First-principles data

| compound | symmetry | system | functional | remark | result |
|---|---|---|---|---|---|
| monoclinic HfO₂ | No. 14 | vacancy-Ba pair (V_O–Ba_Hf), global-minimum configuration found for each charge state | HSE06 | not checked against measurements | relaxation volume (charge state -2, electron reservoir at the VBM) 13.7 Å³; ΔV_rel (q = -2, E_F = E_C) 13.6 Å³; change in formation energy per unit tensile biaxial strain in the (001) plane for charge state -2 with the Fermi level at the valence band maximum -359 meV/%; linear coefficient of E_f(ε) for uniaxial stress in the [100] direction, ε > 0 in tension, charge state -2, ε_F at the VBM -141 meV/% |
| FE Hf₀.₅Zr₀.₅O₂(111) (Pca2_1) between (111)-oriented rhodium plates with no voltage across them | - | 6 cation planes thick, ordered alloy, fcc Rh strained to fit the film, abrupt single-domain model, polarization counted from cubic fluorite, with 1 O added for each outermost cation at its top interface | r2SCAN+rVV10 | not checked against measurements | difference in electron barrier height averaged over both contacts (upward minus downward polarisation) 0.07 eV; areal energy difference ΔE/A (polarised up minus polarised down) -0.61 J m-2; top-electrode voltage needed to cancel the built-in energy bias between the two polarities, to first order 0.97 V |
| a-Ta₂O₅ with 4.7 OH/nm² | - | reaction O-H* + O-AlMeCl* → (O)2AlCl* + CH4 (later ligand exchange; following O-H* + AlMe2Cl → O-AlMeCl* + CH4; the grafted Al is bonded to one O and two OH of the surface), 1.27 nm² supercell | rev-vdW-DF2//r2SCAN+rVV10 | r2SCAN+rVV10 missed its lab check on barriers; one patch of a glass that a learned potential made | activation energy barrier (E_a) 0.75 eV; activation energy of the reverse reaction starting from the adsorbed products 1.22 eV |
| Ruddlesden-Popper form of Ca₅Sn₄O₁₃ | - | at 0 K, fixed strain, monodomain, Cmc2_1 at zero stress, axes a ≤ b from the undistorted RP cell | LDA | not checked against measurements | dielectric constant along c between fields of ±1 MV/cm 17.5; P_ind along c (E = 1 MV/cm) 1.46 μC/cm²; charged energy density for a c-axis field of 1 MV/cm 0.73 J/cm³ |